Calculated properties

Q: What does r2SCAN+rVV10 give for Pr₂Ni₂I (space group #63)?
A: The density of states at the Fermi energy is 0.63 per eV per atom.

Q: What does r²SCAN give for YMn2Si2 (space group I4/mmm)?
A: The density of states at the Fermi energy is 0.38 per eV per atom.

Q: What does r²SCAN give for Ta₄NbMo (space group #12)?
A: The density of states at the Fermi energy is 1.08 per eV per atom.

Q: What does r2SCAN+rVV10 give for AgTe₃ (space group #229)?
A: The density of states at the Fermi energy is 0.61 per eV per atom.

Task: estimate the r2SCAN+rVV10 result for Au₂HfTe₃ (space group #11).
Answer: density of states at the Fermi energy 0.12 per eV per atom

Q: What does r²SCAN give for Y₃Co₇Zn₂ (space group #166)?
A: The density of states at the Fermi energy is 0.49 per eV per atom.

Q: What does r²SCAN give for Sr2Au4ZnSn3 (space group P-4m2)?
A: The density of states at the Fermi energy is 0.40 per eV per atom.

Task: estimate the r²SCAN result for TiPtCu (space group #63).
Answer: density of states at the Fermi energy 0.61 per eV per atom